Relaxed structures from a DFT study of the reaction Al-N-H* + Si2Cl6 → Al-N-Si(SiCl3)Cl2* + HCl (next cycle's ligand exchange; following N-H* + AlMe3 → N-AlMe2* + CH4 and then N-AlMe2* + NH3 → N-AlMe(NH2)* + CH4 and then N-AlMe(NH2)* + NH3 → N-Al(NH2)2* + CH4; the grafted Al is bonded to one N and two NH2 of the surface; SiCl3 = trichlorosilyl) on β-Si3N4(0001) with 6.0 NH2 and 6.0 NH per nm²

They can include metastable forms, forms that only their symmetry keeps from distorting, and reference structures, such as a clean host or a free molecule. Many lattices were held, and may come from another functional. Learned potentials proposed many of the starting structures, and made any amorphous part.

A slab (1 Al, 6 Cl, 48 H, 71 N and 47 Si atoms), relaxed in r2SCAN+rVV10 with the first 60 atoms held:
173
Lattice="13.1581 0 0 -6.5791 11.3953 0 0 0 27.5" pbc="T T F"
H 10.907 0.976 6
H 6.859 1.361 6
H 1.971 1.461 6
H 4.328 4.775 6
H 0.28 5.159 6
H 8.55 5.26 6
H -2.251 8.573 6
H 6.859 8.958 6
H 1.971 9.058 6
H 4.546 1.866 6.36
H -0.657 2.727 6.36
H 9.268 3.005 6.359
H -2.033 5.664 6.36
H 5.922 6.525 6.36
H 2.69 6.803 6.359
H 4.546 9.463 6.36
H -0.657 10.323 6.36
H -3.89 10.602 6.359
N 8.772 0 7.197
Si 10.487 0.212 7.197
Si 7.731 1.378 7.197
Si 1.52 2.207 7.197
N -0.203 2.392 7.197
N 4.609 2.426 7.197
N 8.752 2.779 7.197
N 2.193 3.798 7.197
Si 3.908 4.011 7.197
Si 1.152 5.177 7.197
Si 8.099 6.006 7.197
N -1.97 6.225 7.197
N 6.376 6.19 7.197
N 2.173 6.577 7.197
N -4.386 7.597 7.197
Si -2.672 7.809 7.197
Si 7.731 8.975 7.197
Si 1.52 9.804 7.197
N -0.203 9.989 7.197
N 4.609 10.023 7.197
N -4.406 10.375 7.197
N 4.386 0 8.649
N 10.985 1.02 8.649
N 1.97 1.372 8.649
N 6.782 1.406 8.649
Si 5.059 1.591 8.649
Si -1.152 2.42 8.649
Si 9.251 3.586 8.649
N -2.193 3.798 8.649
N 4.406 4.818 8.649
N 0.203 5.205 8.649
N 8.549 5.171 8.649
Si -1.52 5.39 8.649
Si 5.427 6.218 8.649
Si 2.672 7.384 8.649
N 4.386 7.597 8.649
N -2.173 8.617 8.649
N 1.97 8.969 8.649
N 6.782 9.003 8.649
Si 5.059 9.188 8.649
Si -1.152 10.017 8.649
Si -3.908 11.183 8.649
N 8.774 0.002 10.117
Si 10.494 0.206 10.096
Si 7.74 1.391 10.098
Si 1.507 2.205 10.103
N -0.217 2.4 10.091
N 4.61 2.405 10.09
N 8.757 2.798 10.095
N 2.19 3.796 10.122
Si 3.911 3.996 10.107
Si 1.158 5.185 10.103
Si 8.086 6.013 10.101
N -1.961 6.213 10.096
N 6.36 6.195 10.098
N 2.183 6.587 10.095
N -4.386 7.604 10.133
Si -2.663 7.798 10.106
Si 7.734 8.989 10.096
Si 1.51 9.809 10.091
N -0.216 9.975 10.1
N 4.612 10.014 10.097
N -4.401 10.388 10.097
N 10.988 1.023 11.536
N 6.793 1.405 11.541
Si 5.074 1.556 11.538
Si 9.244 3.618 11.549
Si 2.675 7.396 11.548
N 1.981 8.979 11.538
N 6.777 9.008 11.542
N 1.95 1.366 11.556
Si -1.159 2.42 11.552
N 4.402 4.795 11.563
N 0.222 5.238 11.562
N 8.543 5.197 11.555
Si -1.5 5.396 11.563
Si 5.407 6.2 11.555
N -2.166 8.586 11.571
Si 5.053 9.214 11.58
Si -1.144 9.98 11.576
Si -3.914 11.189 11.564
N -2.193 3.808 11.652
N 4.386 7.604 11.658
N -2.188 11.36 11.654
N -0.148 2.437 12.934
N 4.558 2.399 12.906
N 8.707 2.766 12.927
N 6.418 6.219 12.928
N -4.436 10.312 12.95
Si 10.492 0.236 12.998
Si 7.705 1.382 13.014
Si 1.552 2.22 13.018
Si 3.924 3.969 13.037
Si 1.162 5.168 13.024
Si 8.1 5.996 13.029
N -2.024 6.25 12.951
N 2.184 6.547 12.955
Si -2.688 7.82 13.037
Si 7.71 8.934 12.977
Si 1.596 9.846 12.974
N -0.112 9.975 12.963
N 4.564 10.056 12.98
N 8.784 0.04 13.128
N 2.205 3.811 13.136
N 8.756 7.59 13.197
H 4.163 1.776 13.61
H -0.445 3.17 13.584
H -2.417 5.608 13.638
H -3.668 10.242 13.623
H -0.436 10.683 13.629
H 9.409 2.827 13.657
H 2.931 6.563 13.651
H 5.895 6.454 13.767
N 10.938 1.085 14.441
N 6.726 1.268 14.415
N 2.131 1.418 14.423
N 0.165 5.082 14.429
N -2.269 8.741 14.431
N 2.286 9.064 14.427
N 6.643 9.055 14.428
H 11.8 1.614 14.453
N 4.504 4.517 14.543
N 8.626 5.181 14.455
Al 4.414 9.043 14.532
H 1.88 0.465 14.627
H 6.007 1.953 14.595
H 5.505 4.385 14.643
H -0.498 5.828 14.59
H 1.916 8.122 14.555
H -1.298 8.975 14.578
H 8.248 4.264 14.651
H 6.73 10.042 14.677
H 4.294 5.464 14.86
H 10.221 1.479 15.036
N 4.402 7.347 15.23
H 7.074 8.538 15.195
H 1.98 9.626 15.233
H 7.188 0.961 15.264
H 2.256 1.979 15.254
H 0.651 4.831 15.281
H 8.652 5.749 15.292
H -2.711 8.457 15.296
H 4.446 11.17 15.736
H 5.21 7.137 15.811
H 3.619 7.21 15.867
N 4.592 10.215 16.128
H 5.579 10.143 16.372
Cl 2.071 11.335 16.879
Si 3.766 9.941 17.703
Cl 2.387 8.402 17.901
Cl 11.661 1.679 18.261
Cl 5.483 8.704 18.352
Si 10.678 0.204 19.33
Cl 8.984 0.988 20.137
Cl 5.303 11.081 20.885

A slab (1 Al, 6 Cl, 48 H, 71 N and 47 Si atoms), relaxed in r2SCAN+rVV10 with the first 60 atoms held:
173
Lattice="13.1581 0 0 -6.5791 11.3953 0 0 0 27.5" pbc="T T F"
H 10.907 0.976 6
H 6.859 1.361 6
H 1.971 1.461 6
H 4.328 4.775 6
H 0.28 5.159 6
H 8.55 5.26 6
H -2.251 8.573 6
H 6.859 8.958 6
H 1.971 9.058 6
H 4.546 1.866 6.36
H -0.657 2.727 6.36
H 9.268 3.005 6.359
H -2.033 5.664 6.36
H 5.922 6.525 6.36
H 2.69 6.803 6.359
H 4.546 9.463 6.36
H -0.657 10.323 6.36
H -3.89 10.602 6.359
N 8.772 0 7.197
Si 10.487 0.212 7.197
Si 7.731 1.378 7.197
Si 1.52 2.207 7.197
N -0.203 2.392 7.197
N 4.609 2.426 7.197
N 8.752 2.779 7.197
N 2.193 3.798 7.197
Si 3.908 4.011 7.197
Si 1.152 5.177 7.197
Si 8.099 6.006 7.197
N -1.97 6.225 7.197
N 6.376 6.19 7.197
N 2.173 6.577 7.197
N -4.386 7.597 7.197
Si -2.672 7.809 7.197
Si 7.731 8.975 7.197
Si 1.52 9.804 7.197
N -0.203 9.989 7.197
N 4.609 10.023 7.197
N -4.406 10.375 7.197
N 4.386 0 8.649
N 10.985 1.02 8.649
N 1.97 1.372 8.649
N 6.782 1.406 8.649
Si 5.059 1.591 8.649
Si -1.152 2.42 8.649
Si 9.251 3.586 8.649
N -2.193 3.798 8.649
N 4.406 4.818 8.649
N 0.203 5.205 8.649
N 8.549 5.171 8.649
Si -1.52 5.39 8.649
Si 5.427 6.218 8.649
Si 2.672 7.384 8.649
N 4.386 7.597 8.649
N -2.173 8.617 8.649
N 1.97 8.969 8.649
N 6.782 9.003 8.649
Si 5.059 9.188 8.649
Si -1.152 10.017 8.649
Si -3.908 11.183 8.649
N 8.775 0 10.113
Si 10.492 0.201 10.086
Si 7.738 1.388 10.096
Si 1.509 2.205 10.103
N -0.216 2.401 10.092
N 4.607 2.405 10.088
N 8.761 2.794 10.1
N 2.189 3.795 10.12
Si 3.91 3.996 10.105
Si 1.159 5.186 10.102
Si 8.086 6.012 10.103
N -1.961 6.216 10.095
N 6.36 6.19 10.099
N 2.181 6.589 10.097
N -4.387 7.603 10.131
Si -2.665 7.8 10.105
Si 7.732 8.988 10.097
Si 1.508 9.806 10.095
N -0.218 9.976 10.102
N 4.616 10.013 10.102
N -4.403 10.388 10.096
N 10.984 1.03 11.528
N 6.788 1.397 11.533
Si 5.07 1.56 11.537
Si -1.16 2.43 11.545
N 1.974 8.979 11.546
N 6.78 9.005 11.546
N 1.938 1.364 11.558
Si 9.247 3.618 11.552
N -2.19 3.815 11.647
N 4.394 4.796 11.56
N 0.223 5.236 11.561
N 8.547 5.199 11.56
Si -1.496 5.401 11.559
Si 5.403 6.196 11.554
Si 2.674 7.397 11.554
N 4.386 7.599 11.649
N -2.167 8.587 11.569
Si 5.055 9.204 11.588
Si -1.149 9.983 11.576
Si -3.918 11.189 11.564
N -2.192 11.364 11.653
Si 10.454 0.196 12.933
N 4.545 2.408 12.901
N 8.712 2.754 12.921
N 6.413 6.206 12.931
N -2.012 6.254 12.95
N -4.433 10.312 12.949
Si 7.691 1.387 13.014
Si 1.545 2.219 13.02
N -0.169 2.435 12.95
Si 3.908 3.977 13.034
Si 1.16 5.178 13.026
Si 8.095 6.001 13.032
N 2.177 6.556 12.962
Si -2.684 7.822 13.037
Si 7.716 8.932 12.982
Si 1.578 9.834 12.99
N -0.128 9.971 12.969
N 4.559 10.048 12.985
N 8.765 0.038 13.104
N 2.189 3.81 13.128
N 8.764 7.585 13.187
H 4.155 1.782 13.604
H -0.433 3.215 13.564
H -3.664 10.244 13.621
H -0.451 10.678 13.637
H -2.349 5.607 13.658
H 2.901 6.611 13.683
H 9.09 3.14 13.777
H 5.894 6.478 13.762
H 11.911 1.518 14.239
N 11.014 1.044 14.429
N 6.702 1.293 14.397
N 2.114 1.42 14.425
N 0.162 5.071 14.43
N -2.276 8.735 14.436
N 6.669 9.027 14.426
H 5.973 1.973 14.55
N 4.464 4.54 14.542
N 8.589 5.179 14.477
N 2.267 9.108 14.463
H 1.886 0.461 14.629
H -0.467 5.834 14.635
H -1.31 8.973 14.607
Al 4.397 9.113 14.616
H 5.46 4.405 14.668
H 1.898 8.179 14.655
H 6.758 9.998 14.724
H 10.353 1.707 14.83
H 8.025 4.41 14.817
H 4.247 5.49 14.852
H 11.139 0.258 15.206
N 4.363 7.376 15.245
H 7.076 8.476 15.182
H 1.991 9.726 15.247
H 7.157 0.999 15.257
H 2.257 1.978 15.255
H 0.647 4.767 15.266
H 8.828 5.782 15.254
H -2.754 8.488 15.293
H 5.193 7.146 15.789
H 3.616 7.286 15.933
N 4.682 10.328 16.042
H 5.666 10.202 16.275
Cl 8.628 0.114 16.642
Cl 11.073 2.45 17.554
Si 3.993 10.305 17.631
Cl 2.647 8.79 18.107
Cl 5.72 9.365 18.584
Si 10.62 0.906 18.878
Cl 8.89 1.365 19.848
Cl 12.101 0.993 20.283

A slab (1 Al, 6 Cl, 48 H, 71 N and 47 Si atoms), relaxed in r2SCAN+rVV10 with the first 60 atoms held:
173
Lattice="13.1581 0 0 -6.5791 11.3953 0 0 0 27.5" pbc="T T F"
H 10.907 0.976 6
H 6.859 1.361 6
H 1.971 1.461 6
H 4.328 4.775 6
H 0.28 5.159 6
H 8.55 5.26 6
H -2.251 8.573 6
H 6.859 8.958 6
H 1.971 9.058 6
H 4.546 1.866 6.36
H -0.657 2.727 6.36
H 9.268 3.005 6.359
H -2.033 5.664 6.36
H 5.922 6.525 6.36
H 2.69 6.803 6.359
H 4.546 9.463 6.36
H -0.657 10.323 6.36
H -3.89 10.602 6.359
N 8.772 0 7.197
Si 10.487 0.212 7.197
Si 7.731 1.378 7.197
Si 1.52 2.207 7.197
N -0.203 2.392 7.197
N 4.609 2.426 7.197
N 8.752 2.779 7.197
N 2.193 3.798 7.197
Si 3.908 4.011 7.197
Si 1.152 5.177 7.197
Si 8.099 6.006 7.197
N -1.97 6.225 7.197
N 6.376 6.19 7.197
N 2.173 6.577 7.197
N -4.386 7.597 7.197
Si -2.672 7.809 7.197
Si 7.731 8.975 7.197
Si 1.52 9.804 7.197
N -0.203 9.989 7.197
N 4.609 10.023 7.197
N -4.406 10.375 7.197
N 4.386 0 8.649
N 10.985 1.02 8.649
N 1.97 1.372 8.649
N 6.782 1.406 8.649
Si 5.059 1.591 8.649
Si -1.152 2.42 8.649
Si 9.251 3.586 8.649
N -2.193 3.798 8.649
N 4.406 4.818 8.649
N 0.203 5.205 8.649
N 8.549 5.171 8.649
Si -1.52 5.39 8.649
Si 5.427 6.218 8.649
Si 2.672 7.384 8.649
N 4.386 7.597 8.649
N -2.173 8.617 8.649
N 1.97 8.969 8.649
N 6.782 9.003 8.649
Si 5.059 9.188 8.649
Si -1.152 10.017 8.649
Si -3.908 11.183 8.649
N 8.775 0 10.114
Si 10.492 0.201 10.086
Si 7.738 1.389 10.097
Si 1.509 2.205 10.103
N -0.216 2.4 10.091
N 4.607 2.405 10.089
N 8.76 2.794 10.101
N 2.189 3.795 10.12
Si 3.91 3.996 10.105
Si 1.159 5.186 10.103
Si 8.086 6.012 10.102
N -1.961 6.215 10.095
N 6.36 6.19 10.099
N 2.181 6.59 10.097
N -4.387 7.603 10.131
Si -2.665 7.8 10.105
Si 7.733 8.988 10.096
Si 1.508 9.806 10.095
N -0.217 9.976 10.102
N 4.616 10.013 10.101
N -4.402 10.388 10.096
N 10.985 1.03 11.529
N 6.789 1.398 11.535
Si 5.07 1.56 11.538
Si -1.16 2.43 11.545
N 1.976 8.98 11.547
N 6.78 9.004 11.544
N 1.939 1.364 11.558
Si 9.246 3.618 11.553
N -2.191 3.815 11.647
N 4.394 4.796 11.561
N 0.223 5.236 11.562
N 8.547 5.198 11.559
Si -1.496 5.401 11.559
Si 5.403 6.196 11.554
Si 2.673 7.398 11.555
N 4.385 7.599 11.648
N -2.166 8.586 11.569
Si 5.055 9.203 11.586
Si -1.148 9.983 11.576
Si -3.917 11.189 11.564
N -2.192 11.364 11.653
Si 10.458 0.195 12.935
N -0.169 2.437 12.95
N 4.545 2.407 12.903
N 8.711 2.756 12.925
N 6.413 6.208 12.929
N -4.433 10.31 12.948
Si 7.692 1.387 13.015
Si 1.544 2.219 13.02
Si 3.909 3.976 13.036
Si 1.16 5.179 13.027
Si 8.094 6.001 13.029
N -2.011 6.253 12.951
N 2.175 6.558 12.964
Si -2.683 7.82 13.036
Si 7.716 8.93 12.979
Si 1.579 9.836 12.99
N -0.126 9.972 12.969
N 4.559 10.046 12.984
N 8.768 0.039 13.104
N 2.189 3.811 13.127
N 8.765 7.584 13.185
H 4.151 1.782 13.606
H -0.433 3.217 13.563
H -3.665 10.243 13.62
H -0.45 10.679 13.637
H -2.352 5.606 13.659
H 2.897 6.615 13.686
H 9.105 3.127 13.78
H 5.893 6.472 13.761
H 11.919 1.517 14.237
N 11.026 1.037 14.431
N 6.703 1.285 14.399
N 2.111 1.415 14.425
N 0.164 5.066 14.432
N -2.276 8.734 14.436
N 6.669 9.022 14.423
N 4.465 4.54 14.541
N 8.586 5.182 14.477
N 2.268 9.118 14.468
H 1.875 0.454 14.612
H 5.969 1.96 14.552
H -0.47 5.824 14.643
H -1.31 8.97 14.608
Al 4.405 9.107 14.612
H 5.461 4.399 14.672
H 1.894 8.194 14.675
H 6.757 9.993 14.722
H 10.366 1.688 14.849
H 8.017 4.413 14.806
H 4.25 5.491 14.851
H 11.163 0.249 15.203
N 4.361 7.371 15.242
H 7.075 8.47 15.178
H 2.002 9.745 15.245
H 7.163 0.999 15.26
H 2.207 1.965 15.267
H 0.649 4.757 15.266
H 8.786 5.801 15.253
H -2.754 8.487 15.292
H 5.187 7.143 15.793
H 3.61 7.285 15.927
N 4.698 10.315 16.04
H 5.678 10.17 16.28
Cl 8.705 0.201 16.639
Cl 11.405 2.322 17.596
Si 3.994 10.281 17.622
Cl 2.575 8.819 18.054
Cl 5.671 9.226 18.556
Si 10.746 0.846 18.909
Cl 9.032 1.483 19.806
Cl 12.163 0.783 20.378

A slab (1 Al, 6 Cl, 48 H, 71 N and 47 Si atoms), relaxed in r2SCAN+rVV10 with the first 60 atoms held:
173
Lattice="13.1581 0 0 -6.5791 11.3953 0 0 0 27.5" pbc="T T F"
H 10.907 0.976 6
H 6.859 1.361 6
H 1.971 1.461 6
H 4.328 4.775 6
H 0.28 5.159 6
H 8.55 5.26 6
H -2.251 8.573 6
H 6.859 8.958 6
H 1.971 9.058 6
H 4.546 1.866 6.36
H -0.657 2.727 6.36
H 9.268 3.005 6.359
H -2.033 5.664 6.36
H 5.922 6.525 6.36
H 2.69 6.803 6.359
H 4.546 9.463 6.36
H -0.657 10.323 6.36
H -3.89 10.602 6.359
N 8.772 0 7.197
Si 10.487 0.212 7.197
Si 7.731 1.378 7.197
Si 1.52 2.207 7.197
N -0.203 2.392 7.197
N 4.609 2.426 7.197
N 8.752 2.779 7.197
N 2.193 3.798 7.197
Si 3.908 4.011 7.197
Si 1.152 5.177 7.197
Si 8.099 6.006 7.197
N -1.97 6.225 7.197
N 6.376 6.19 7.197
N 2.173 6.577 7.197
N -4.386 7.597 7.197
Si -2.672 7.809 7.197
Si 7.731 8.975 7.197
Si 1.52 9.804 7.197
N -0.203 9.989 7.197
N 4.609 10.023 7.197
N -4.406 10.375 7.197
N 4.386 0 8.649
N 10.985 1.02 8.649
N 1.97 1.372 8.649
N 6.782 1.406 8.649
Si 5.059 1.591 8.649
Si -1.152 2.42 8.649
Si 9.251 3.586 8.649
N -2.193 3.798 8.649
N 4.406 4.818 8.649
N 0.203 5.205 8.649
N 8.549 5.171 8.649
Si -1.52 5.39 8.649
Si 5.427 6.218 8.649
Si 2.672 7.384 8.649
N 4.386 7.597 8.649
N -2.173 8.617 8.649
N 1.97 8.969 8.649
N 6.782 9.003 8.649
Si 5.059 9.188 8.649
Si -1.152 10.017 8.649
Si -3.908 11.183 8.649
N 8.775 0.002 10.119
Si 10.492 0.202 10.085
Si 7.739 1.393 10.101
Si 1.51 2.206 10.102
N -0.215 2.403 10.088
N 4.61 2.404 10.09
N 8.759 2.799 10.104
N 2.191 3.796 10.121
Si 3.912 3.995 10.108
Si 1.158 5.185 10.102
Si 8.089 6.011 10.107
N -1.959 6.217 10.094
N 6.361 6.191 10.098
N 2.181 6.587 10.093
N -4.387 7.604 10.128
Si -2.665 7.8 10.104
Si 7.732 8.987 10.097
Si 1.507 9.808 10.091
N -0.217 9.978 10.1
N 4.611 10.012 10.099
N -4.405 10.389 10.097
N 10.994 1.026 11.527
N 6.791 1.387 11.543
Si 5.073 1.553 11.537
Si -1.16 2.436 11.54
Si 2.675 7.394 11.546
N 1.975 8.976 11.54
N 6.773 9.011 11.542
N 1.941 1.367 11.557
Si 9.242 3.622 11.566
N -2.191 3.817 11.646
N 4.401 4.79 11.565
N 0.223 5.24 11.562
N 8.548 5.204 11.566
Si -1.499 5.404 11.562
Si 5.407 6.194 11.553
N 4.384 7.595 11.642
N -2.167 8.59 11.565
Si 5.05 9.199 11.581
Si -1.148 9.984 11.575
Si -3.922 11.189 11.566
N -2.196 11.36 11.653
Si 10.47 0.195 12.933
N 4.55 2.392 12.905
N -0.157 2.451 12.937
N 8.713 2.756 12.93
N 6.414 6.215 12.926
Si 7.7 1.39 13.024
Si 1.552 2.223 13.018
Si 3.925 3.964 13.039
Si 1.166 5.173 13.022
Si 8.096 6.002 13.049
N -2.018 6.259 12.952
N 2.191 6.545 12.955
Si -2.695 7.827 13.029
Si 7.701 8.939 12.98
Si 1.583 9.84 12.976
N -0.121 9.983 12.965
N 4.553 10.034 12.986
N -4.452 10.324 12.957
N 8.783 0.035 13.136
N 2.203 3.811 13.132
N 8.753 7.603 13.172
H 4.156 1.769 13.609
H -0.43 3.223 13.558
H -2.416 5.614 13.634
H 2.944 6.563 13.648
H -3.676 10.239 13.62
H -0.43 10.696 13.635
H 9.159 2.999 13.814
H 5.885 6.393 13.773
H 12.001 1.492 14.154
N 11.088 1.062 14.382
N 6.721 1.254 14.43
N 2.107 1.421 14.427
N 0.165 5.075 14.419
N -2.286 8.756 14.422
N 2.259 9.039 14.421
N 6.643 9.024 14.445
H 5.992 1.95 14.522
N 4.49 4.51 14.548
N 8.599 5.285 14.506
H 1.923 8.078 14.481
H 1.887 0.458 14.62
H -0.511 5.805 14.59
H -1.317 8.998 14.574
Al 4.401 9.078 14.598
H 5.484 4.366 14.69
H 6.793 9.973 14.79
H 10.458 1.773 14.853
H 8.431 4.363 14.893
H 4.259 5.449 14.873
H 11.19 0.342 15.136
H 8.97 5.888 15.224
N 4.36 7.343 15.235
H 7.051 8.411 15.151
H 1.896 9.541 15.237
H 7.307 1.284 15.265
H 2.248 1.975 15.26
H 0.623 4.778 15.271
H -2.736 8.482 15.286
H 5.197 7.073 15.747
H 3.618 7.237 15.924
N 4.522 10.241 16.102
Cl 9.297 2.643 16.195
H 5.503 10.303 16.381
Cl 1.664 10.789 17.211
Cl -0.571 1.769 17.51
Si 3.664 10.461 17.549
Si 11.288 0.787 18.77
Cl 3.694 8.78 18.755
Cl 10.058 2.084 19.714
Cl 5.9 11.296 20.183

A slab (1 Al, 6 Cl, 48 H, 71 N and 47 Si atoms), relaxed in r2SCAN+rVV10 with the first 60 atoms held:
173
Lattice="13.1581 0 0 -6.5791 11.3953 0 0 0 27.5" pbc="T T F"
H 10.907 0.976 6
H 6.859 1.361 6
H 1.971 1.461 6
H 4.328 4.775 6
H 0.28 5.159 6
H 8.55 5.26 6
H -2.251 8.573 6
H 6.859 8.958 6
H 1.971 9.058 6
H 4.546 1.866 6.36
H -0.657 2.727 6.36
H 9.268 3.005 6.359
H -2.033 5.664 6.36
H 5.922 6.525 6.36
H 2.69 6.803 6.359
H 4.546 9.463 6.36
H -0.657 10.323 6.36
H -3.89 10.602 6.359
N 8.772 0 7.197
Si 10.487 0.212 7.197
Si 7.731 1.378 7.197
Si 1.52 2.207 7.197
N -0.203 2.392 7.197
N 4.609 2.426 7.197
N 8.752 2.779 7.197
N 2.193 3.798 7.197
Si 3.908 4.011 7.197
Si 1.152 5.177 7.197
Si 8.099 6.006 7.197
N -1.97 6.225 7.197
N 6.376 6.19 7.197
N 2.173 6.577 7.197
N -4.386 7.597 7.197
Si -2.672 7.809 7.197
Si 7.731 8.975 7.197
Si 1.52 9.804 7.197
N -0.203 9.989 7.197
N 4.609 10.023 7.197
N -4.406 10.375 7.197
N 4.386 0 8.649
N 10.985 1.02 8.649
N 1.97 1.372 8.649
N 6.782 1.406 8.649
Si 5.059 1.591 8.649
Si -1.152 2.42 8.649
Si 9.251 3.586 8.649
N -2.193 3.798 8.649
N 4.406 4.818 8.649
N 0.203 5.205 8.649
N 8.549 5.171 8.649
Si -1.52 5.39 8.649
Si 5.427 6.218 8.649
Si 2.672 7.384 8.649
N 4.386 7.597 8.649
N -2.173 8.617 8.649
N 1.97 8.969 8.649
N 6.782 9.003 8.649
Si 5.059 9.188 8.649
Si -1.152 10.017 8.649
Si -3.908 11.183 8.649
N 8.774 0.002 10.116
Si 10.494 0.205 10.096
Si 7.74 1.391 10.096
Si 1.507 2.204 10.103
N -0.217 2.401 10.091
N 4.61 2.405 10.09
N 8.757 2.798 10.095
N 2.191 3.795 10.124
Si 3.911 3.996 10.107
Si 1.158 5.184 10.102
Si 8.086 6.013 10.101
N -1.961 6.213 10.096
N 6.36 6.193 10.099
N 2.184 6.586 10.095
N -4.386 7.604 10.134
Si -2.664 7.798 10.105
Si 7.734 8.989 10.096
Si 1.51 9.809 10.091
N -0.216 9.975 10.101
N 4.613 10.013 10.097
N -4.401 10.387 10.097
N 10.989 1.022 11.535
N 6.792 1.403 11.538
Si 5.073 1.556 11.537
Si 9.244 3.617 11.549
Si 2.677 7.395 11.548
N 1.981 8.977 11.537
N 6.778 9.007 11.543
N 1.949 1.365 11.556
Si -1.159 2.419 11.552
N 4.402 4.795 11.563
N 0.222 5.238 11.562
N 8.544 5.197 11.556
Si -1.5 5.396 11.563
Si 5.409 6.198 11.557
N -2.167 8.587 11.57
Si 5.053 9.214 11.581
Si -1.144 9.979 11.575
Si -3.915 11.189 11.564
N -2.193 3.808 11.654
N 4.388 7.603 11.66
N -2.188 11.36 11.656
N -0.149 2.436 12.935
N 4.559 2.4 12.906
N 8.706 2.763 12.926
N 6.42 6.213 12.931
Si 10.489 0.236 12.996
Si 7.703 1.379 13.011
Si 1.551 2.218 13.018
Si 3.923 3.969 13.036
Si 1.163 5.167 13.021
Si 8.103 5.994 13.032
N -2.02 6.252 12.951
N 2.186 6.545 12.954
Si -2.688 7.82 13.036
Si 7.711 8.934 12.977
Si 1.595 9.844 12.972
N -0.113 9.972 12.963
N 4.563 10.056 12.98
N -4.435 10.311 12.951
N 8.782 0.037 13.126
N 2.204 3.81 13.136
N 8.756 7.59 13.2
H 4.166 1.776 13.609
H -0.445 3.172 13.582
H -2.407 5.609 13.64
H 2.934 6.56 13.649
H -3.663 10.236 13.619
H -0.436 10.684 13.627
H 9.411 2.816 13.653
H 5.899 6.454 13.769
N 10.931 1.089 14.437
N 6.718 1.261 14.406
N 2.13 1.418 14.423
N 0.169 5.084 14.429
N -2.272 8.743 14.43
N 2.284 9.06 14.426
N 6.642 9.057 14.427
H 11.79 1.622 14.454
N 4.497 4.518 14.545
N 8.639 5.18 14.454
H 1.916 8.117 14.548
Al 4.41 9.044 14.533
H 1.888 0.463 14.628
H 6.008 1.954 14.59
H 5.499 4.392 14.643
H -0.486 5.836 14.593
H -1.301 8.979 14.579
H 8.274 4.261 14.661
H 6.726 10.046 14.669
H 4.285 5.465 14.861
H 10.213 1.468 15.041
N 4.402 7.351 15.242
H 7.077 8.546 15.196
H 1.976 9.619 15.232
H 7.181 0.951 15.254
H 2.269 1.981 15.25
H 0.66 4.831 15.277
H 8.706 5.746 15.29
H -2.721 8.467 15.293
H 4.453 11.18 15.71
H 5.214 7.14 15.816
H 3.622 7.217 15.882
N 4.591 10.228 16.119
H 5.578 10.152 16.361
Cl 2.063 11.357 16.849
Si 3.773 9.993 17.702
Cl 2.403 8.452 17.936
Cl 11.569 1.803 18.132
Cl 5.492 8.789 18.389
Si 10.666 0.324 19.264
Cl 8.968 1.072 20.096
Cl 5.349 11.295 20.804
